DFT results

Formula  Case  Functional  Remark  Principal ⁶⁹Ga hyperfine value (smallest in size) [MHz]  Principal ⁶⁹Ga hyperfine value (middle in size) [MHz]  Principal ⁶⁹Ga hyperfine value (largest in size) [MHz]
β-Ga2O3  complex of a Ca substitutional on Ga and an Al substitutional on Ga (CaGa–AlGa), charge 0, spin 1/2, on the Ga site with 6 O at a mean 2.00 Å and the Ga site with 6 O at a mean 2.00 Å, about C1 symmetry, nucleus: Ga with 4 O at 1.83 to 1.87 Å, 4.19 Å from the atom with the most spin  HSE06  the isotropic part lacks core polarization  -4.14  -9.05  -9.61